According to vdW-DF-cx, Mg6Pd2AlGa in Pmm2, #25 (+0.5% [010] uniaxial strain) has a density of states within about 0.2 eV of the Fermi energy of 0.365 states/eV per atom.
According to PBEsol+DMFT, MnPd4Pt in C2/m, #12 ((001) biaxial strain, ε_∥ = +3%, ε_⊥ = 0) has a largest long-lived d-shell local moment in the paramagnetic state of 4.156 μ_B and a maximum equal-time d-shell moment of 4.227 μ_B.
At the DFT-LDA level, NpSn3 in Pm-3m, #221 shows a density of states within about 0.4 eV of the Fermi energy of 1.706 states/eV per atom and a maximum spin magnetic moment on a single atom of 3.627 μ_B. In the lab, NpSn3 (Pm-3m) shows an ordered moment of 0.29 μB (AuCu3 type, for Np, from Mössbauer effect, not neutrons).
At the GGA-PBEsol level, Mn6ZnSn in Pm (at 8 GPa) shows a net spin moment of 0.02 μB per atom.
At the BEEF-vdW level, Ti2Ir5Mn in Amm2, #38 (remark: doubtful: it includes the strain energy of another functional's geometry) shows a formation enthalpy of -0.60 eV/atom.
At the r2SCAN meta-GGA level, Cu2CdSiSe2Te2 in Fmm2, #42 ((100) plane strained biaxially by -0.75%) shows a strain energy per atom of 0.955 meV atom⁻¹ and a mean in-plane normal stress in the tension-positive convention of -0.779 GPa.
According to DFT-LDA, TiVPd4 in C2/m, #12 has a density of states within about 0.2 eV of the Fermi energy of 0.906 states/eV per atom.
At the GGA-PBEsol level, CdNi2Al in P4/mmm, #123 shows a B_0 of 149 GPa.
According to HSE06 hybrid DFT, Co2RuSi2 in R3m, #160 has a net spin moment of 0.40 μB per atom.
According to mTASK, C20H17N3O3 in P1, #1 (P = 1 GPa) (remark: doubtful) has a hole effective mass m_h* harmonically averaged over directions of 5.633 mₑ.
According to PET-OMat-S (machine-learned potential), BaMnOsO6 in P-31c, #163 has a maximum zone-centre vibrational frequency of the computational cell of 670.3 1/cm and an energy difference ΔE with respect to the P312 ordered configuration of -0.018 meV atom⁻¹.
According to AM05, MnCoGe in I4mm, #107 has a calculated bandgap energy of 0.00 eV.
At the optB86b-vdW+U level, stibivanite-2M (Sb2VO5) (moments aligned ferromagnetically) shows a net spin moment of 0.12 μB per atom.
At the HISS level, beta-tungsten oxide (W10O29) (remark: doubtful: the cell isn't fully relaxed) shows a density of states within about 0.4 eV of the Fermi energy of 0.084 states/eV per atom.
According to GGA-PBEsol, CaIrIn2 in Cmcm, #63 has a formation enthalpy of -0.46 eV/atom.
At the r2SCAN+rVV10 level, Y3Co7Ru2 in R-3m, #166 shows a net spin moment of 1.07 μB per atom.
According to rev-vdW-DF2, TiMnSe4 in P2/m has a density of states within about 0.2 eV of the Fermi energy of 0.402 states/eV per atom, a near-E_F spin polarization of -30.35 % and a maximum spin magnetic moment on a single atom of 2.669 μ_B.
According to rVV10, C4H3N3 in Pc, #7 has a lowest Γ-point phonon frequency excluding acoustic modes (imaginary reported as negative) of 67.62 1/cm.
According to r2SCAN meta-GGA, Al2VCr2N5 in R3m, #160 (at the lattice parameters of Hf2VCr2N5) (remark: doubtful) has a net spin moment of 0.40 μB per atom.
At the DFT-LDA level, ScPt2Co in P4/mmm, #123 shows a calculated bandgap energy of 0.00 eV.
At the GGA-PBEsol level, ScFeC2 in Amm2, #38 shows a density of states within about 0.2 eV of the Fermi energy of 0.539 states/eV per atom, a Fermi velocity averaged over the Fermi surface of 2.438 10⁵ m/s, a near-E_F spin polarization of -22.11 %, a G_H of 99.80 GPa, an aggregate Young's modulus Y (VRH) of 254.8 GPa and a maximum spin magnetic moment on a single atom of 0.808 μ_B.
At the PET-OMat-S (machine-learned potential) level, Fe2Co5Ni3 in P3m1, #156 shows a lowest Γ-point phonon frequency excluding acoustic modes (imaginary reported as negative) of 37.12 1/cm.
According to r2SCAN meta-GGA, Sr2ZrSnO6 in P2_1/c, #14 has a volume per atom of 13.6 A^3/atom.
According to GGA-PBEsol, Li2BeSiTe4 in Fmm2, #42 has a calculated bandgap energy of 0.72 eV.